formula & space group & system & functional & remark & result & experiment \\
\hline
MnP-type FeP & - & +4.5% biaxial strain in the (001) plane & DFT-PBE & doubtful & near-Fermi-level density of states (DOS, window half-width ≈ 0.2 eV) 0.296 states/eV per atom & - \\
Ag4SnIn & R3 & at 8 GPa & DFT-PBE & - & near-Fermi-level density of states (DOS, window half-width ≈ 0.2 eV) 0.262 states/eV per atom & - \\
W2MoGe3Si3 & Cm & - & DFT-PBE & doubtful & near-Fermi-level density of states (DOS, window half-width ≈ 0.2 eV) 0.153 states/eV per atom & - \\
B2 CoFe & Pm-3m & - & DFT-PBE & - & near-Fermi-level density of states (DOS, window half-width ≈ 0.2 eV) 0.719 states/eV per atom; Fermi velocity averaged over the Fermi surface 3.432 10⁵ m/s; spin polarisation near the Fermi level -61.56 %; VRH shear modulus G 92.08 GPa; E_VRH 238.0 GPa; C11 264.4 GPa & - \\
W2Mo & Fmmm & +1.5% uniaxial strain along [010] & DFT (r2SCAN) & - & near-Fermi-level density of states (DOS, window half-width ≈ 0.2 eV) 0.444 states/eV per atom; Fermi velocity averaged over the Fermi surface 7.865 10⁵ m/s; uniaxial tensile stress (negative in compression) 6.045 GPa & - \\
Sn3Ge3Si2 & P3m1 & -0.5% biaxial strain in the (11-20) plane & DFT-PBE & - & near-Fermi-level density of states (DOS, window half-width ≈ 0.2 eV) 0.065 states/eV per atom & - \\
FeNiSi2O6 & R-3 & - & DFT (LDA) & doubtful & near-Fermi-level density of states (DOS, window half-width ≈ 0.2 eV) 0.856 states/eV per atom; spin polarisation near the Fermi level -45.28 %; maximum spin magnetic moment on a single atom 3.427 Bohr magnetons & - \\
Fe2Co3Pt & Cmmm & - & SCAN & - & near-Fermi-level density of states (DOS, window half-width ≈ 0.2 eV) 0.641 states/eV per atom; spin polarisation near the Fermi level -63.79 %; maximum spin magnetic moment on a single atom 2.945 Bohr magnetons & - \\
AuIn & Pm-3m & - & DFT-PBEsol & - & near-Fermi-level density of states (DOS, window half-width ≈ 0.2 eV) 0.429 states/eV per atom & - \\
C49 TiSi2 & - & +2% uniaxial strain along [010] & DFT-PBE & - & near-Fermi-level density of states (DOS, window half-width ≈ 0.2 eV) 0.271 states/eV per atom; E(ε) − E(0) 2.758 meV/atom; uniaxial tensile stress (negative in compression) 3.263 GPa & - \\
Y2Pd2Pb & P4/mbm & - & LDA (VWN) & - & near-Fermi-level density of states (DOS, window half-width ≈ 0.2 eV) 0.558 states/eV per atom & - \\
WTiSi2 & Pmc21 & -0.75% uniaxial strain along [010] & BLYP & - & near-Fermi-level density of states (DOS, window half-width ≈ 0.2 eV) 0.722 states/eV per atom & - \\
MnBi & P63/mmc & - & LAK & - & near-Fermi-level density of states (DOS, window half-width ≈ 0.2 eV) 0.368 states/eV per atom; Fermi velocity averaged over the Fermi surface 6.349 10⁵ m/s; spin polarisation near the Fermi level 1.73 %; maximum spin magnetic moment on a single atom 3.981 Bohr magnetons & ordered moment 3.8 μB (low-temperature phase (LTP), for Mn, low temperature, approximate, neutron scattering) \\
NaSmS2 & R-3m & - & DFT-PBE & - & near-Fermi-level density of states (DOS, window half-width ≈ 0.2 eV) 1.692 states/eV per atom; Fermi velocity averaged over the Fermi surface 0.622 10⁵ m/s; spin polarisation near the Fermi level 100 %; maximum spin magnetic moment on a single atom 5.245 Bohr magnetons & - \\
TaP & P-6m2 & on the lattice of MoP & DFT-PBEsol & - & near-Fermi-level density of states (DOS, window half-width ≈ 0.2 eV) 0.152 states/eV per atom; Fermi velocity averaged over the Fermi surface 4.727 10⁵ m/s; VRH shear modulus G 158.8 GPa; E_VRH 407.3 GPa; C11 402.2 GPa; C12 206.9 GPa & - \\
Pd & Fm-3m & +2% biaxial strain in the (001) plane & DFT-PBEsol & - & near-Fermi-level density of states (DOS, window half-width ≈ 0.2 eV) 2.090 states/eV per atom; Fermi velocity averaged over the Fermi surface 2.999 10⁵ m/s; E(ε) − E(0) 4.659 meV/atom; mean in-plane stress σ_∥ (positive = tensile) 2.343 GPa & - \\